| Compound | Case | Method | Remark | Result |
|---|---|---|---|---|
| organosilicate glass (SiCOH) in porous form (methyl:Si = 2:3, cell formula Si$_{27}$C$_{18}$O$_{45}$H$_{54}$) | one HF molecule, at one cell's bottleneck, centred 2.26 Å from the nearest atom of the undisturbed glass, closest contact H to H 2.10 Å, at the transition state | r2SCAN+rVV10 | the glass is a bond-switching model; one of the path's saddles is unconfirmed, so the barrier may be too low; a lower path may be missing | net charge of the molecule from Bader analysis -0.02 e; separation of the bonded atoms in the molecule 0.936 Å; maximum displacement d$_{max}$ of any glass atom 0.40 Å; glass deformation energy E$_{def}$ 0.05 eV |
| AlAs | substitutional magnesium impurity at the aluminum site, charge -1, no free-carrier scattering, 1e20 defects/cm³ | r2SCAN + T-matrix and Boltzmann transport | this method missed its lab check on dopants that give free carriers; the defect's scattering is probably a little low | lattice thermal conductivity reduction at 300 K 45 %; increase in thermal resistivity at 300 K 8.2 m K/kW |